DFT results

## hydroxylated α-Al2O3(0001), with 15.3 bridging OH per nm², surface O atom (bonded to 2 Al, and to Zn of the adsorbate; level with the adsorbate-free surface's top heavy atom; one of 2 alike) beside the adsorbed product of the step O-H* + O-ZnEt* → (O)2Zn* + C2H6 (earlier: ZnEt2 binds at O-H and loses Et as C2H6), coverage 0.73 per nm²
r²SCAN ΔSCF on r²SCAN+rVV10 geometries results
remark: its lab check passed, but had no case like this; the product may have lower forms
O 1s binding energy (referenced to the vacuum level of the adsorbate-free surface, calibrated to one measured line): 533.74 eV
O 1s core-level shift with respect to the substrate line: -0.50 eV
O 1s XPS shift due to initial-state effects, measured from the substrate's own peak: -0.66 eV
O 1s final-state shift vs. the substrate line: 0.16 eV

## α-cristobalite SiO₂(101) surface with 4.9 single silanol groups per nm², O atom (in C5H7CuO2; bonded to C and Cu; one of 2 alike) of the adsorbed product of the step O-H* + Cu(acac)2 → O-Cu(acac)* + Hacac, θ = 0.61 nm⁻²
r²SCAN ΔSCF on r²SCAN+rVV10 geometries results
remark: its lab check passed, but had no case like this; the product may have lower forms
O 1s binding energy (referenced to the vacuum level of the adsorbate-free surface, calibrated to one measured line): 537.93 eV
O 1s core-level shift with respect to the substrate line: -0.04 eV
O 1s XPS shift due to initial-state effects, measured from the substrate's own peak: 0.81 eV
O 1s final-state shift vs. the substrate line: -0.85 eV

## amorphous HfO₂ with 6.7 OH groups/nm², surface O atom (bonded to 2 H and Hf; donating an H bond to O; 1.1 Å below the adsorbate-free surface's top heavy atom) beside intact adsorbed NbCl5, θ = 0.84 nm⁻²
HSE06 ΔSCF on r²SCAN+rVV10 geometries results
remark: its lab check passed, but had no case like this; one small patch, and a learned potential made the glass; a bond of the surface opens
O 1s binding energy (referenced to the vacuum level of the adsorbate-free surface, calibrated to one measured line): 538.23 eV
O 1s core-level shift with respect to the substrate line: 3.88 eV